DFT results

formula, case, method, remark, Si···Cl separation of the attacked centre and the guest molecule's Cl [Å]
hydrogenated amorphous silicon carbonitride (SiCN:H) with 39% H (modelled as Si36N22C28H54), "reaction Si-CH3 + HCl → Si-Cl + CH4 of one molecule with one Si-CH3 bond, at one 1.87 Å bond picked as typical, with the attacked Si bonded to 4 C, and the leaving C to 3 H and 1 Si at angles of 111°, 111° and 112° to the bond, in the product", r²SCAN+rVV10, the glass is a bond-switching model, 2.10